DFT results

methylated amorphous SiO2 with 2.8 × 10¹⁴ Si-CH3/cm² and 1.4 × 10¹⁴ OH/cm² (SiOCH model), tris(tert-butoxy)(hydroxy)silane adsorbed, 1.45 nm² of surface per supercell | r²SCAN+rVV10 (remark: one patch of a glass that a learned potential made; the slab may have a lower form) | shortest distance from the molecule's O to the surface's H 1.70 Å | shortest distance from the molecule's H to the surface's O 1.88 Å | net Bader charge of the adsorbed molecule 0.03 e
β-Si3N4(0001) with 6.0 OH and 6.0 NH per nm², MoO2Cl2 adsorbed on a full inhibitor layer of (dimethylamino)trimethylsilane (bound by SiMe3(NMe2) + H* → SiC3H9* + C2H7N; 2.0 per nm²), less one molecule per cell,, 1.50 nm² cell | r²SCAN+rVV10 (remark: the slab has a lower form) | shortest distance from the molecule's O to the surface's H 1.80 Å | shortest distance from the molecule's Mo to the surface's O 2.18 Å | height of the precursor's Mo above the undisturbed layer's top heavy atom -0.3 Å | net Bader charge of the adsorbed molecule -0.10 e